Computed values

amorphous InZnO_x (In/Zn = 1/1), O atom (bonded to 2 In and 1 Zn at 2.07 to 2.27 Å), quenched, defect-free, sample ID 3; LAK on r2SCAN geometries (remark: such values missed their lab check; a learned potential made the glass; the sign means little, as η is near 1); ¹⁷O quadrupolar coupling constant C_Q: -3.42 MHz
gas-phase dissociative ionization e⁻ + Mo(dmae) → Mo⁺ + dmae + 2 e⁻, dmae: 2-dimethylaminoethoxo; PBE0-D3(BJ)//ωB97X-D3(BJ) (remark: not checked against measurements); thermochemical reaction threshold ΔE(0 K): 10.26 eV
Ti(HCl)(NH)Cl2 on N/Ti-terminated TiN(100); rev-vdW-DF2 (remark: some starts fell apart, so it may be short-lived); adsorbate net charge from Bader charge analysis: -0.59 e; adsorbate-induced work function change, one adsorbate per 1.07 nm²: 0.42 eV; ω_max of the adsorbate (harmonic): 3419 1/cm
reaction Cu(hfac)(vtms)* → Cu(CF3C(O)CC(CF3)O)(vtms)* + H* on Al-terminated θ-CuAl2(001) precovered with 15.9 Al per nm², 1.83 nm² cell, hfac: hexafluoroacetylacetonate, vtms: vinyltrimethylsilane, SiC5H12; optB88-vdW//rev-vdW-DF2 (remark: the same calculation in rev-vdW-DF2 missed its lab check on clean surfaces' barriers; the surface itself rearranges; a bond is so stretched that an adsorbate may be little more than its pieces; an adsorbed state may be short-lived; it may split as it lands; the barrier may be far too high, as the path may not begin at the reactant's lowest pose); activation energy from the adsorbed reactant: 2.68 eV
gas-phase reaction Cr(triaz)3 → Cr(triaz)2 + triaz, triaz: 1,3-diisopropyltriazenido; a collision-limit estimate on r2SCAN-D4//PBE0-D3(BJ) (remark: not checked against measurements); log10 of an upper bound on the high-pressure rate constant in s⁻¹ at 200 °C: -9.5; log10 of an upper bound on the high-pressure rate constant in s⁻¹ at 300 °C: -3.9; log10 of an upper bound on the high-pressure rate constant in s⁻¹ at 400 °C: 0.0
isolated Ru(ads) on biaxially strained W(110) (ε = −1.5%, compressive); transition-state theory on PBEsol with r2SCAN+rVV10's prefactor (remark: not checked against measurements); single-path hopping rate in the most favorable direction at 25 °C: 0.0018 s⁻¹; single-path hopping rate in the most favorable direction at 100 °C: 1.9 s⁻¹; single-path hopping rate in the most favorable direction at 250 °C: 5200 s⁻¹; single-path hopping rate in the most favorable direction at 400 °C: 420000 s⁻¹
pristine Mo(110), C atom (in C2H6Al; bonded to 3 H and Al, and to Mo of the surface) of reacted AlMe2Cl (split into C2H6Al (on Mo) and Cl (on Mo)), at a coverage of 0.89/nm²; r2SCAN on r2SCAN+rVV10 geometries (remark: other products may be lower); net Bader charge of the carbon atom in the ground state: -0.77 e; Bader charge of C with the core hole (hole charge included): -1.39 e; Bader electron gain ΔN of the adsorbate in response to core ionization (overestimates the transferred charge): 0.67
gaseous ZnMe(NMe2), name: (dimethylamido)(methyl)zinc; B2GP-PLYP-D3(BJ)//ωB97X-D3(BJ) (remark: not checked against measurements); vertical IE: 7.54 eV
hexagonal La2O3 (space group P-3m1), vacancy of La, charge -2, spin 1/2, about Cs symmetry, nucleus: La with 7 O at 2.29 to 2.93 Å, 4.86 Å from the atom with the most spin; DD-PBE0 on HSE06 geometries (remark: this charge is never the stable one; the state is in doubt); spin density integrated over the atom's Voronoi cell: 0.011 electrons
rhombohedral LN (space group R3c), Sb atom occupying a Li lattice site (SbLi); r2SCAN with HSE06 band edges (remark: an unsure finite-size correction; the host's gap is unsure); (+2/+4) CTL above the VBM: 3.43 eV; (+2/+4) CTL below the CBM: 1.60 eV
wz-AlN:Mg,Hf with 8.33% Mg and 8.33% Hf as percentages of all cation sites, (0001) film, +2% biaxial strain, one Al40Mg4Hf4N48 SQS; DFT (LDA) (remark: not checked against measurements); static dielectric constant perpendicular to c at fixed strain: 8.98; κ_33 (static, fixed strain): 12.19
4H-SiC (space group P63mc), K on C's site, on the 2b site with 4 Si neighbours at a mean 1.88 Å; DFT-HSE06 (remark: a lower state may be missing; a charge may not be stable; the host's gap may be too narrow); (+3/+4) CTL above the VBM: 1.02 eV; (+3/+4) CTL below the CBM: 2.11 eV; (+2/+3) CTL above the VBM: 1.15 eV; (+2/+3) CTL below the CBM: 1.99 eV